Computed values

| formula | system | functional | remark | smallest bond length d(O–Hf) [Å] | largest bonded O–Hf distance [Å] | r(O_surf–Hf_ads) [Å] |
|---|---|---|---|---|---|---|
| hydroxyl-covered monoclinic HfO2(-111) with OH densities of 2.3 nm⁻² (terminal) and 2.3 nm⁻² (bridging) | surface O atom (bonded to 3 Hf, and to Hf of the adsorbate; 1.0 Å below the adsorbate-free surface's top heavy atom) beside the adsorbed product of the step (O)2Hf(C5H5)(NMe2)* + H2O → (O)2Hf(C5H5)(OH)* + HNMe2 (earlier: HfCp(NMe2)3 binds at O-H and loses NMe2 as HNMe2, then the grafted group loses NMe2 as HNMe2 to another O-H), coverage 0.76 × 10¹⁴ cm⁻² | r²SCAN+rVV10 | the product may have lower forms | 2.09 | 2.44 | 2.22 |